aminated monoclinic HfO2(001), with 3.8 bridging NH2 and 3.8 bridging OH per nm², reaction O-H* + MoOCl4 → O-MoOCl3* + HCl, 1.06 nm² cell, gas at 10 Pa by transition-state theory on rev-vdW-DF2//r²SCAN+rVV10 (remark: this method missed its lab check on sticking probabilities; a higher saddle may lie on the way; an unconfirmed saddle; from a constrained structure, not a true saddle; the slab has a lower form; with estimated vibrations) => log10 of the net rate per site in s⁻¹, ignoring competing reactions (150 °C) 3.9, log10 of the net rate per site in s⁻¹, ignoring competing reactions (250 °C) 3.6, log10 of the net rate per site in s⁻¹, ignoring competing reactions (350 °C) 3.3, log10 of the net rate per site in s⁻¹, ignoring competing reactions (450 °C) 3.0